Computed values

* NiAs-type MgTe, +1.5% biaxial (0001) strain at constant perpendicular cell length: evGW0@r2SCAN theoretical smallest direct gap 3.013 eV; vs experiment: unstrained MgTe (zincblende, F-43m): band gap = 3.4 eV (direct, low temperature)
* ScGe2TaO6 (space group Amm2): rev-vdW-DF2 theoretical smallest direct gap 3.139 eV